Zn2GeO4 in I-42d, (110) surface, 10.1 Å film
functional: PET-OMAD-S (machine-learned potential)
surface energy σ: 0.95 J/m2

Heusler MnCo2Sb in Fm-3m, (110) surface, 8.4 Å film
functional: GGA-PBEsol
surface energy σ: 1.57 J/m2

ordered Sb2Se1.5Te1.5 in C2/m, (010) surface, film 4.2 angstroms in thickness
functional: WC
remark: doubtful: it includes the strain energy of another functional's geometry
surface energy σ: 0.34 J/m2

ferrite (Fe), (001) surface, film 4.3 angstroms in thickness
functional: GGA-PBE
surface energy σ: 2.53 J/m2
observed: Fe (Im-3m): mean surface energy 2.17 J/m²